Relaxed structures from a DFT study of these cases:
- an O vacancy with added 2 H near the interface of orthorhombic Hf0.5Zr0.5O2(100) on amorphous SiO2
- an O vacancy near the interface of orthorhombic Hf0.5Zr0.5O2(100) on amorphous SiO2

They can include metastable forms and reference structures, such as a clean host or a free molecule. Learned potentials proposed many of the starting structures, and made any amorphous part.

A periodic cell (H2Hf25O173Si37Zr25, charge +4), relaxed in r2SCAN:
262
Lattice="11.3069 0 0 0.0483 11.343 0 0 0 25.8547" pbc="T T T"
O 11.195 10.272 0.045
O 2.861 5.999 0.08
O 6.734 1.073 0.155
O 4.932 7.673 0.23
O 7.27 8.841 0.247
O 9.304 1.892 0.289
O 0.359 6.781 0.301
O 2.471 10.947 0.325
O 4.868 4.142 0.388
Zr 2.392 1.839 0.996
Zr 9.105 4.101 0.958
Hf 1.101 4.994 1.028
Hf 3.606 9.376 1.141
Zr 11.316 8.611 1.194
Hf 5.905 2.778 1.338
Zr 4.651 5.87 1.28
Zr 6.847 10.704 1.258
Hf 10.458 0.609 1.43
Hf 8.226 7.392 1.392
O 8.804 10.735 1.736
O 4.243 1.594 1.775
O 10.924 3.686 1.835
O 6.599 6.188 1.838
O 1.894 8.451 1.852
O 7.678 3.315 2.428
O 5.331 10.084 2.41
O 0.937 1.076 2.467
O 2.02 3.388 2.458
O 9.915 7.924 2.542
O 3.141 5.572 2.579
O 8.895 5.603 2.575
O 6.48 1.028 2.736
O 4.177 7.896 2.666
O 11.047 10.227 2.684
O 0.689 6.136 2.914
O 5.274 4.05 2.982
O 7.493 8.658 2.963
O 3.02 10.7 2.984
O 9.789 1.613 3.11
Zr 4.624 0.514 3.63
Zr 0.246 2.843 3.635
Zr 7.062 5.107 3.644
Zr 2.438 7.32 3.622
Zr 9.274 9.693 3.714
Hf 7.952 1.809 4.019
Hf 3.431 4.074 3.992
Hf 10.294 6.306 4.008
Hf 5.669 8.581 3.969
Hf 1.262 10.878 3.982
O 3.494 1.981 4.449
O 10.335 4.241 4.513
O 5.827 6.524 4.459
O 1.258 8.79 4.472
O 8.088 11.095 4.526
O 0.519 1.274 5.049
O 9.576 8.086 5.046
O 5.069 10.334 5.043
O 7.297 3.55 5.061
O 2.776 5.803 5.09
O 1.679 3.553 5.226
O 8.475 5.822 5.205
O 6.173 1.288 5.324
O 3.945 8.076 5.258
O 10.727 10.377 5.261
O 4.679 4.232 5.708
O 0.204 6.518 5.7
O 6.961 8.807 5.671
O 2.485 11.071 5.717
O 9.18 2.008 5.756
Zr 0.095 8.62 6.25
Zr 2.309 1.807 6.276
Zr 9.127 4.082 6.288
Zr 4.587 6.336 6.28
Zr 6.865 10.886 6.289
Hf 10.382 0.625 6.61
Hf 5.865 2.879 6.649
Hf 1.387 5.133 6.647
Hf 8.118 7.409 6.572
Hf 3.661 9.659 6.604
O 6.441 6.202 7.09
O 1.947 8.541 7.114
O 4.149 1.709 7.186
O 10.969 3.98 7.171
O 8.699 10.822 7.171
O 0.85 1.119 7.632
O 9.898 7.949 7.624
O 7.637 3.425 7.715
O 3.162 5.664 7.694
O 5.404 10.239 7.71
O 8.79 5.682 7.833
O 11.061 10.197 7.813
O 2.025 3.391 7.929
O 4.313 7.984 7.862
O 6.547 1.138 7.969
O 0.784 6.267 8.335
O 7.51 8.563 8.29
O 9.779 1.742 8.414
O 5.248 3.945 8.422
O 3.076 10.772 8.424
Zr 9.25 9.662 8.818
Zr 4.714 0.628 8.912
Zr 0.216 2.882 8.949
Zr 6.936 5.228 8.912
Zr 2.53 7.458 8.877
Hf 10.254 6.371 9.151
Hf 1.206 10.835 9.162
Hf 7.961 1.989 9.282
Hf 5.707 8.754 9.309
Hf 3.442 4.05 9.361
O 1.19 8.783 9.643
H 8.218 0 9.73
O 5.726 6.646 9.682
O 10.321 4.324 9.815
O 3.496 1.941 9.973
O 0.562 1.211 10.175
O 9.651 8.101 10.193
O 2.754 5.853 10.263
O 10.6 10.396 10.342
O 7.338 3.713 10.405
O 8.451 5.933 10.387
O 6.116 1.66 10.51
O 3.93 8.28 10.527
O 5.36 10.581 10.481
O 1.623 3.553 10.623
O 7.174 8.886 10.838
H 5.905 0.78 10.868
O 11.325 6.54 11.025
O 9.15 2.151 11.115
O 4.69 4.326 11.075
O 2.175 10.839 11.142
Zr 4.452 6.464 11.443
Zr 0.141 8.666 11.439
Zr 2.183 1.571 11.53
Zr 9.072 4.237 11.495
Hf 10.132 0.46 11.702
Hf 8.336 7.464 11.748
Hf 1.266 5.278 11.87
Hf 5.905 3.088 12.183
O 6.419 6.475 12.155
O 1.844 8.239 12.282
Zr 6.755 10.325 12.256
Hf 3.267 9.609 12.438
O 8.485 11.116 12.431
O 10.895 3.985 12.498
O 0.324 1.496 12.69
O 3.039 5.85 12.853
O 9.859 8.207 12.861
O 3.425 0.87 12.975
O 6.028 1.172 13.014
O 8.817 5.816 12.988
O 10.982 10.322 12.965
O 4.615 7.819 13.164
O 1.924 3.309 13.279
O 7.416 3.878 13.287
O 7.194 8.553 13.37
Si 0.311 2.913 13.457
Si 6.116 7.353 13.538
O 5.071 10.326 13.467
O 4.524 3.351 13.617
O 0.819 5.859 13.781
Si 4.759 0.561 13.863
Si 10.314 9.272 14.034
Si 7.852 5.223 14.18
O 2.53 9.904 14.229
Si 2.293 6.153 14.348
Si 3.156 3.527 14.438
O 6.615 6.242 14.622
O 0.238 8.65 14.846
O 11.031 2.756 14.891
O 9.144 9.605 15.099
O 2.927 4.925 15.192
O 2.527 7.475 15.217
Si 1.785 8.919 15.259
O 4.778 0.804 15.462
O 2.816 2.376 15.518
O 8.707 5.012 15.514
O 0.312 0.316 15.957
Si 11.034 1.8 16.202
Si 4.06 1.908 16.449
O 9.48 7.391 16.457
O 9.473 1.641 16.569
O 4.986 3.244 16.605
Si 9.156 8.979 16.628
Si 9.413 5.805 16.762
O 1.687 9.552 16.754
O 10.814 5.06 17.071
Si 0.472 10.548 17.161
O 0.536 2.65 17.309
O 7.452 3.1 17.349
O 7.723 9.171 17.4
O 10.367 9.753 17.386
Si 6.006 3.623 17.81
O 3.63 1.44 17.937
Si 8.68 2.208 17.858
Si 11.089 3.834 18.119
O 8.623 5.607 18.142
O 6.077 5.198 18.2
O 0.721 0.074 18.494
O 8.122 0.943 18.672
O 9.725 3.138 18.693
Si 7.054 8.955 18.894
Si 7.324 5.845 19.042
O 5.538 2.772 19.102
O 5.446 9.11 19.183
O 0.708 4.324 19.319
O 7.307 7.422 19.308
Si 4.223 1.883 19.402
O 1.267 6.928 19.642
O 7.798 9.979 19.893
Si 8.447 0.084 19.993
O 0.581 9.413 19.995
Si 0.302 10.99 19.982
O 4.666 0.562 20.193
O 10.064 11.259 20.211
Si 1.168 5.463 20.328
O 3.266 2.702 20.443
O 3.083 8.733 20.433
O 7.472 5.098 20.46
Si 1.54 8.258 20.525
Si 4.689 8.828 20.608
O 2.634 5.174 20.921
O 1.053 0.446 21.122
O 7.924 0.921 21.244
O 5.074 4.402 21.255
O 5.227 7.469 21.327
Si 3.552 3.972 21.437
O 0.159 5.541 21.604
Si 6.587 4.637 21.726
O 5.054 9.95 21.727
Si 4.691 0.18 21.768
O 1.012 7.983 22.047
O 7.212 3.28 22.309
Si 7.229 1.681 22.442
O 3.28 0.444 22.475
Si 1.698 0.647 22.565
O 5.744 1.07 22.609
Si 0.415 6.645 22.757
O 6.517 5.8 22.863
Si 5.496 7.055 22.866
O 3.308 3.758 23.041
O 1.384 2.111 23.2
O 4.093 6.725 23.607
O 10.383 6.76 23.651
O 6.173 8.252 23.745
O 1.207 10.907 23.665
O 8.113 1.403 23.782
O 1.594 6.241 23.783
Si 2.478 2.898 24.119
Si 2.814 6.938 24.577
O 3.367 1.852 24.995
Si 10.202 6.431 25.226
O 2.629 8.436 25.193
Si 5.878 8.689 25.247
Si 1.129 11.104 25.245
Si 7.932 1.91 25.271
O 1.835 3.598 25.504
O 10.712 4.801 25.544
O 7.43 3.409 25.651
O 5.204 10.114 25.654
O 0.599 1.231 25.788
O 8.667 5.883 25.808
O 9.707 7.968 25.852

A periodic cell (H2Hf25O173Si37Zr25, charge +1, net moment 1 μB), relaxed in r2SCAN:
262
Lattice="11.3069 0 0 0.0483 11.343 0 0 0 25.8547" pbc="T T T"
O 11.182 10.261 0.011
O 6.73 1.044 0.147
O 2.864 5.996 0.149
O 4.936 7.638 0.208
O 7.256 8.819 0.247
O 9.303 1.857 0.273
O 0.331 6.754 0.303
O 4.858 4.081 0.412
O 2.441 10.906 0.368
Zr 2.432 1.823 0.935
Zr 9.115 4.094 0.924
Hf 1.085 4.949 0.922
Hf 3.55 9.282 1.048
Zr 11.295 8.59 1.156
Zr 4.641 5.827 1.268
Zr 6.835 10.674 1.26
Hf 10.471 0.59 1.42
Hf 5.913 2.747 1.353
Hf 8.232 7.37 1.38
O 8.801 10.711 1.73
O 4.258 1.553 1.77
O 10.923 3.651 1.809
O 6.596 6.156 1.835
O 1.858 8.42 1.874
O 7.7 3.289 2.42
O 2.04 3.388 2.432
O 5.335 10.063 2.41
O 0.947 1.063 2.454
O 9.923 7.899 2.535
O 8.909 5.579 2.555
O 4.168 7.899 2.638
O 6.493 0.999 2.737
O 3.238 5.564 2.666
O 11.048 10.209 2.661
O 0.72 6.086 2.92
O 5.301 3.968 3.021
O 7.492 8.63 2.961
O 3.02 10.686 3.031
O 9.795 1.582 3.106
Zr 4.611 0.476 3.611
Zr 0.277 2.819 3.597
Zr 7.069 5.076 3.621
Zr 2.43 7.312 3.598
Zr 9.272 9.674 3.693
Hf 5.657 8.567 3.95
Hf 7.958 1.779 4.011
Hf 3.437 4.044 4.001
Hf 10.322 6.275 3.983
Hf 1.259 10.853 3.966
O 5.823 6.496 4.449
O 3.489 1.945 4.451
O 10.342 4.202 4.495
O 1.245 8.768 4.493
O 8.079 11.062 4.518
O 0.52 1.254 5.04
O 9.583 8.061 5.029
O 5.065 10.312 5.042
O 7.3 3.521 5.058
O 2.767 5.788 5.122
O 1.684 3.531 5.217
O 8.483 5.78 5.166
O 3.942 8.057 5.234
O 10.705 10.362 5.232
O 6.186 1.267 5.337
O 4.658 4.191 5.741
O 0.176 6.481 5.712
O 6.954 8.775 5.68
O 2.456 11.046 5.737
O 9.171 1.97 5.761
Zr 2.32 1.779 6.267
Zr 9.131 4.044 6.254
Zr 4.585 6.315 6.252
Zr 0.058 8.624 6.266
Zr 6.872 10.863 6.299
Hf 8.138 7.356 6.525
Hf 10.389 0.574 6.603
Hf 1.389 5.119 6.629
Hf 3.643 9.637 6.582
Hf 5.861 2.834 6.653
O 6.435 6.077 7.042
O 1.945 8.483 7.101
O 4.15 1.662 7.182
O 10.976 3.945 7.153
O 8.704 10.788 7.151
O 0.844 1.127 7.634
O 9.876 7.931 7.617
O 7.631 3.409 7.715
O 3.187 5.625 7.718
O 5.383 10.201 7.689
O 8.824 5.632 7.79
O 4.322 7.951 7.831
O 11.079 10.194 7.775
O 2.02 3.387 7.917
O 6.546 1.118 7.994
O 0.802 6.241 8.335
O 7.461 8.256 8.277
O 9.772 1.744 8.412
O 3.052 10.72 8.425
O 5.259 3.849 8.512
Zr 0.211 2.878 8.923
Zr 6.965 5.248 8.875
Zr 2.537 7.452 8.851
Zr 8.988 9.662 8.919
Zr 4.711 0.562 8.958
Hf 10.256 6.398 9.103
Hf 1.158 10.823 9.126
Hf 5.734 8.736 9.241
Hf 7.986 2.002 9.275
Hf 3.4 4.066 9.331
O 1.214 8.774 9.641
O 5.689 6.596 9.671
H 8.191 0.081 9.833
O 10.318 4.33 9.793
O 3.416 1.926 9.899
H 5.683 2.633 9.87
O 0.532 1.207 10.171
O 9.707 8.083 10.195
O 2.747 5.859 10.276
O 8.45 5.974 10.344
O 5.935 1.836 10.4
O 7.363 3.753 10.411
O 10.616 10.379 10.355
O 5.333 10.533 10.432
O 3.942 8.266 10.516
O 1.611 3.569 10.616
O 7.358 9.034 10.694
O 11.33 6.527 11.012
O 9.154 2.189 11.112
O 4.658 4.31 11.106
O 2.207 10.852 11.149
Zr 4.457 6.455 11.427
Zr 0.14 8.671 11.407
Zr 2.183 1.578 11.492
Zr 9.096 4.28 11.454
Hf 10.148 0.478 11.665
Hf 8.36 7.531 11.695
Hf 1.275 5.298 11.868
O 6.442 6.566 12.105
Zr 6.751 10.491 12.081
Hf 5.894 3.14 12.24
O 1.843 8.225 12.275
Hf 3.284 9.562 12.359
O 8.493 11.194 12.439
O 10.897 4.009 12.507
O 0.335 1.52 12.681
O 3.055 5.858 12.87
O 8.84 5.87 12.946
O 9.865 8.237 12.857
O 3.459 1.048 12.964
O 6.064 1.237 12.994
O 10.981 10.364 12.966
O 4.612 7.848 13.149
O 7.172 8.69 13.229
O 1.927 3.355 13.289
O 7.399 3.964 13.314
O 5.073 10.396 13.338
Si 0.322 2.932 13.447
Si 6.141 7.467 13.471
O 4.556 3.447 13.69
Si 4.771 0.606 13.803
O 0.817 5.9 13.777
Si 10.324 9.306 14.018
Si 7.877 5.318 14.149
O 2.58 9.937 14.177
Si 2.289 6.184 14.341
Si 3.148 3.573 14.448
O 6.681 6.394 14.578
O 0.261 8.702 14.83
O 11.058 2.771 14.895
O 9.153 9.602 15.101
O 2.889 4.958 15.22
O 2.544 7.514 15.195
Si 1.82 8.968 15.204
O 4.804 0.829 15.413
O 2.831 2.406 15.523
O 8.714 5.08 15.494
O 0.345 0.339 15.964
Si 11.058 1.817 16.203
Si 4.094 1.923 16.413
O 9.532 7.409 16.486
O 9.495 1.643 16.569
O 5.011 3.265 16.592
Si 9.185 8.991 16.632
O 1.734 9.582 16.713
Si 9.428 5.823 16.766
O 10.816 5.049 17.071
Si 0.517 10.555 17.152
O 0.545 2.657 17.328
O 7.478 3.125 17.312
O 7.751 9.175 17.411
O 10.403 9.771 17.374
Si 8.684 2.214 17.844
Si 6.033 3.642 17.792
O 3.683 1.433 17.9
Si 11.086 3.836 18.134
O 8.637 5.603 18.137
O 6.1 5.212 18.198
O 0.784 0.04 18.503
O 8.08 0.963 18.649
O 9.724 3.128 18.699
Si 7.06 8.943 18.897
O 5.581 2.77 19.074
Si 7.352 5.852 19.051
O 5.444 9.055 19.171
O 0.683 4.331 19.345
O 7.347 7.426 19.33
Si 4.272 1.87 19.371
O 1.28 6.91 19.681
O 7.759 10.005 19.89
Si 8.432 0.099 19.965
O 0.551 9.387 20.037
Si 0.299 10.966 19.976
O 4.732 0.544 20.141
O 10.051 11.254 20.101
O 3.307 2.675 20.409
Si 1.172 5.447 20.373
O 3.074 8.745 20.419
O 7.491 5.087 20.459
Si 1.537 8.25 20.563
Si 4.681 8.794 20.604
O 2.638 5.117 20.935
O 0.985 0.445 21.134
O 7.961 0.941 21.232
O 5.089 4.39 21.207
O 5.186 7.437 21.339
Si 3.58 3.929 21.439
Si 4.699 0.159 21.72
Si 6.588 4.633 21.72
O 0.177 5.529 21.651
O 5.079 9.933 21.692
O 1.045 7.958 22.085
O 7.208 3.272 22.301
O 3.265 0.409 22.358
Si 7.231 1.673 22.433
Si 1.697 0.652 22.553
O 5.746 1.053 22.565
Si 0.44 6.63 22.816
O 6.497 5.784 22.858
Si 5.456 7.027 22.887
O 3.392 3.682 23.036
O 1.409 2.134 23.14
O 4.077 6.683 23.644
O 10.387 6.764 23.668
O 6.159 8.234 23.732
O 1.233 10.918 23.661
O 8.099 1.381 23.774
O 1.602 6.212 23.845
Si 2.522 2.844 24.121
Si 2.813 6.938 24.654
O 3.319 1.719 24.951
O 2.64 8.466 25.162
Si 5.875 8.67 25.242
Si 1.139 11.091 25.247
Si 7.926 1.881 25.273
Si 10.183 6.424 25.252
O 1.879 3.571 25.476
O 10.683 4.772 25.502
O 7.431 3.383 25.635
O 5.202 10.093 25.636
O 0.596 1.216 25.778
O 8.637 5.876 25.797
O 9.677 7.971 25.842

A periodic cell (H2Hf25O173Si37Zr25, charge -2), relaxed in r2SCAN:
262
Lattice="11.3069 0 0 0.0483 11.343 0 0 0 25.8547" pbc="T T T"
O 6.729 1.071 0.12
O 2.881 6.009 0.127
O 9.31 1.881 0.241
O 4.946 7.652 0.207
O 7.268 8.851 0.227
O 0.359 6.793 0.27
O 2.441 10.926 0.341
O 4.888 4.134 0.355
Zr 2.413 1.849 0.944
Zr 9.114 4.129 0.927
Hf 1.099 4.99 0.953
Hf 3.559 9.326 1.074
Zr 11.3 8.61 1.171
Hf 5.905 2.792 1.33
Zr 4.646 5.843 1.288
Zr 6.836 10.707 1.26
Hf 10.463 0.62 1.418
Hf 8.233 7.404 1.378
O 4.255 1.602 1.734
O 8.796 10.754 1.708
O 10.918 3.68 1.787
O 6.604 6.199 1.814
O 1.869 8.443 1.842
O 0.94 1.096 2.426
O 7.687 3.323 2.388
O 2.024 3.421 2.397
O 5.316 10.089 2.376
O 8.9 5.616 2.541
O 9.914 7.933 2.53
O 3.185 5.598 2.63
O 4.162 7.925 2.639
O 11.039 10.244 2.644
O 6.481 1.027 2.708
O 5.28 4.057 2.949
O 0.692 6.125 2.883
O 7.485 8.685 2.927
O 3.009 10.725 2.976
O 9.782 1.619 3.074
Zr 4.601 0.519 3.611
Zr 0.259 2.859 3.61
Zr 7.071 5.125 3.632
Zr 2.426 7.351 3.625
Zr 9.277 9.706 3.711
Hf 7.948 1.816 4.011
Hf 3.423 4.097 4.001
Hf 10.312 6.306 4.004
Hf 5.664 8.603 3.956
Hf 1.253 10.894 3.964
O 3.481 2.004 4.388
O 5.835 6.544 4.419
O 10.322 4.233 4.465
O 1.24 8.819 4.459
O 8.079 11.1 4.509
O 0.503 1.294 5.004
O 7.288 3.563 5.018
O 9.573 8.103 5.022
O 5.063 10.349 5
O 2.755 5.833 5.1
O 1.675 3.578 5.188
O 8.485 5.823 5.181
O 3.95 8.087 5.219
O 10.685 10.407 5.218
O 6.178 1.307 5.284
O 9.151 1.998 5.734
O 4.671 4.26 5.669
O 0.189 6.523 5.667
O 6.966 8.825 5.661
O 2.473 11.103 5.665
Zr 2.307 1.829 6.269
Zr 9.106 4.078 6.299
Zr 4.58 6.362 6.278
Zr 0.042 8.674 6.297
Zr 6.856 10.919 6.296
Hf 10.364 0.614 6.644
Hf 5.857 2.896 6.643
Hf 8.142 7.415 6.578
Hf 3.617 9.681 6.582
Hf 1.364 5.168 6.65
O 6.432 6.16 7.032
O 4.147 1.728 7.092
O 10.951 3.996 7.12
O 1.942 8.497 7.058
O 8.665 10.825 7.228
O 0.828 1.19 7.579
O 9.906 7.93 7.6
O 5.354 10.253 7.61
O 7.624 3.449 7.683
O 3.167 5.678 7.685
O 11.124 10.245 7.727
O 8.787 5.68 7.824
O 4.31 8.007 7.832
O 6.52 1.202 7.919
O 1.991 3.445 7.884
O 0.765 6.276 8.32
O 7.471 8.325 8.306
O 3.028 10.787 8.318
O 9.762 1.784 8.394
O 5.235 3.965 8.383
Zr 4.746 0.623 8.937
Zr 0.195 2.92 8.949
Zr 6.926 5.277 8.906
Zr 2.529 7.484 8.868
Zr 8.829 9.813 9.096
Hf 1.181 10.882 9.117
Hf 10.213 6.476 9.151
H 7.076 10.53 9.166
Hf 7.933 1.976 9.336
Hf 3.418 4.079 9.315
Hf 5.73 8.818 9.273
O 1.206 8.806 9.597
O 3.424 1.937 9.711
O 5.711 6.687 9.66
O 10.335 4.397 9.807
O 0.604 1.273 10.103
O 2.722 5.89 10.244
O 9.617 8.172 10.228
O 10.643 10.42 10.318
O 7.299 3.738 10.374
O 8.428 6 10.39
O 5.008 10.512 10.38
O 3.905 8.265 10.517
O 6.223 1.468 10.568
O 1.656 3.593 10.604
O 7.208 9.069 10.871
O 4.697 4.435 10.972
O 0.044 6.609 10.986
O 9.175 2.253 11.085
O 2.21 10.865 11.066
Zr 4.454 6.497 11.432
Zr 0.163 8.737 11.398
Zr 2.313 1.57 11.503
Zr 9.033 4.297 11.478
Hf 10.056 0.485 11.62
Zr 6.753 11.046 11.666
H 4.007 2.394 11.821
Hf 1.246 5.309 11.812
Hf 8.293 7.578 11.826
Hf 5.772 3.085 12.07
O 6.416 6.468 12.115
O 1.857 8.352 12.281
Hf 3.371 9.667 12.333
O 10.907 4.005 12.475
O 8.485 11.243 12.544
O 0.37 1.507 12.585
O 2.998 5.864 12.841
O 9.943 8.207 12.878
O 10.988 10.38 12.933
O 3.371 0.606 13.047
O 8.808 5.83 12.993
O 5.979 1.299 13.107
O 7.44 3.837 13.211
O 4.634 7.778 13.196
O 5.297 10.322 13.173
O 1.972 3.295 13.258
Si 0.355 2.899 13.362
Si 6.139 7.302 13.542
O 7.337 8.34 13.502
O 4.62 3.578 13.705
O 0.773 5.892 13.747
Si 4.801 0.421 13.814
Si 10.362 9.323 13.994
Si 7.809 5.166 14.116
Si 2.242 6.149 14.32
O 2.77 9.82 14.267
Si 3.197 3.572 14.401
O 6.518 6.083 14.592
O 11.105 2.723 14.827
O 0.303 8.783 14.855
O 9.207 9.636 15.099
O 2.818 4.913 15.206
Si 1.879 8.929 15.228
O 2.479 7.423 15.265
O 4.799 0.657 15.444
O 2.906 2.367 15.463
O 8.682 4.988 15.479
O 0.379 0.307 15.951
Si 11.117 1.801 16.142
Si 4.13 1.832 16.36
O 9.507 7.371 16.435
O 9.558 1.637 16.546
O 5.093 3.143 16.566
Si 9.204 8.966 16.582
Si 9.41 5.778 16.694
O 1.762 9.555 16.756
O 10.818 5.036 17.024
Si 0.519 10.518 17.134
O 0.599 2.662 17.267
O 7.536 3.064 17.365
O 7.772 9.16 17.384
O 10.414 9.719 17.383
Si 8.77 2.171 17.841
Si 6.07 3.56 17.776
O 3.677 1.413 17.876
Si 11.134 3.832 18.075
O 8.655 5.57 18.1
O 6.113 5.138 18.173
O 0.716 0.059 18.481
O 8.212 0.897 18.646
O 9.804 3.098 18.691
Si 7.087 8.917 18.858
Si 7.363 5.809 18.998
O 5.597 2.713 19.073
O 5.476 9.061 19.166
Si 4.261 1.842 19.342
O 0.722 4.354 19.291
O 7.329 7.385 19.267
O 1.337 6.916 19.665
O 7.805 9.948 19.876
Si 8.477 0.042 19.982
O 0.635 9.397 19.997
Si 0.327 10.965 19.972
O 4.686 0.51 20.127
O 10.08 11.182 20.236
Si 1.202 5.45 20.343
O 3.32 2.666 20.394
O 7.507 5.083 20.43
O 3.128 8.736 20.443
Si 1.587 8.251 20.553
Si 4.736 8.798 20.609
O 2.662 5.106 20.912
O 1.044 0.459 21.102
O 7.931 0.896 21.213
O 5.108 4.379 21.191
O 5.247 7.443 21.338
Si 3.598 3.917 21.427
O 0.204 5.542 21.62
Si 4.699 0.157 21.713
Si 6.608 4.63 21.693
O 5.134 9.942 21.692
O 1.048 7.972 22.059
O 7.244 3.266 22.251
O 3.275 0.372 22.38
Si 7.234 1.67 22.413
Si 1.71 0.661 22.549
O 5.731 1.093 22.531
O 6.526 5.772 22.838
Si 0.463 6.638 22.801
Si 5.489 7.023 22.892
O 3.406 3.683 23.021
O 1.428 2.152 23.11
O 4.103 6.678 23.624
O 10.409 6.773 23.649
O 1.207 10.939 23.644
O 6.185 8.227 23.738
O 8.094 1.386 23.754
O 1.64 6.231 23.807
Si 2.525 2.862 24.124
Si 2.84 6.958 24.647
O 3.315 1.731 24.937
O 2.677 8.489 25.123
Si 10.201 6.45 25.249
Si 5.879 8.685 25.246
Si 1.132 11.107 25.24
Si 7.929 1.906 25.258
O 1.878 3.596 25.462
O 10.696 4.808 25.499
O 7.443 3.412 25.594
O 5.205 10.113 25.609
O 0.588 1.236 25.75
O 8.646 5.906 25.778
O 9.69 7.993 25.83
O 11.183 10.269 25.852
